DFT results

- gaseous TaBr5: PBE0-D3(BJ) dipole moment (magnitude) 0.00 D, HOMO energy (E_HOMO) -8.23 eV, computed HOMO-LUMO gap (E_LUMO − E_HOMO) 4.51 eV, zero-point vibrational energy (ZPVE) 11.2 kJ mol⁻¹, S°(298 K) 447 J/(mol K)
- gaseous InC9H23N2O, the monomer of In2(C7H17N2O)2(Me)4 (C7H17N2O has SMILES CN(C)CC([O-])CN(C)C), from the crystal with space group P-1, 1 formula unit per primitive cell, an ordered model of a disordered crystal: rev-vdW-DF2 dipole moment magnitude 4.40 D, minimum harmonic wave number 18 1/cm
- gaseous SiHCl2OCHO: ωB97X-D3(BJ) magnitude of the dipole moment 1.41 D
- an isolated pair of neutral Mg and Ca atoms, lowest electronic state found, positive if the Ca end is positive: scalar-relativistic r2SCAN net electric dipole at a pair distance of 0.125 Å -1.32 D, net electric dipole at a pair distance of 0.15 Å -1.60 D, net electric dipole at a pair distance of 0.2 Å -1.53 D, net electric dipole at a pair distance of 0.25 Å 1.97 D, net electric dipole at a pair distance of 0.3 Å 2.25 D, net electric dipole at a pair distance of 0.35 Å 2.33 D
- gaseous Sc(N(CH3)2)2Cl: ωB97X-D3(BJ) magnitude of the dipole moment 3.28 D
- isolated neutral Cl–W atom pair, most stable electronic state found, plus sign indicates excess positive charge on the W side: scalar-relativistic r2SCAN net electric dipole at a pair distance of 0.7 Å -0.25 D, net electric dipole at a pair distance of 0.8 Å 0.68 D, net electric dipole at a pair distance of 0.9 Å 0.96 D, net electric dipole at a pair distance of 1 Å -2.33 D, net electric dipole at a pair distance of 1.1 Å -0.92 D, net electric dipole at a pair distance of 1.2 Å -0.56 D
- gaseous In(C5Me5)Me, name: methyl(pentamethylcyclopentadienyl)indium: ωB97M-V without VV10//ωB97X-D3(BJ) permanent electric dipole moment 0.34 D
- isolated neutral P–Cs atom pair, most stable electronic state found, plus sign indicates excess positive charge on the Cs side: scalar-relativistic r2SCAN net electric dipole at a pair distance of 1.2 Å 2.15 D, net electric dipole at a pair distance of 1.3 Å 2.52 D, net electric dipole at a pair distance of 1.4 Å 3.05 D, net electric dipole at a pair distance of 1.5 Å 3.61 D, net electric dipole at a pair distance of 1.6 Å 4.15 D, net electric dipole at a pair distance of 1.8 Å 5.08 D
- gaseous Sn(GeH3)Cl3, name: trichloro(germyl)tin: ωB97M-V without VV10//ωB97X-D3(BJ) permanent electric dipole moment 3.86 D
- gaseous SnMe2Br2, name: dibromodimethyltin: ωB97M-V without VV10//ωB97X-D3(BJ) permanent electric dipole moment 3.46 D
- gaseous InCl(OiPr)2: PBE0-D3(BJ) total dipole moment 2.37 D, E(HOMO) -7.77 eV, computed frontier orbital energy gap 5.88 eV, zero-point vibrational energy (ZPVE) 516.0 kJ mol⁻¹, S°(298 K) 503 J/(mol K), ω of the strongest IR band (harmonic) 999 1/cm
- gaseous GaEt: PBE0-D3(BJ) total dipole moment 0.55 D, E(HOMO) -5.45 eV, computed frontier orbital energy gap 4.08 eV, zero-point vibrational energy (ZPVE) 164.7 kJ mol⁻¹, S°(298 K) 299 J/(mol K), ω of the strongest IR band (harmonic) 457 1/cm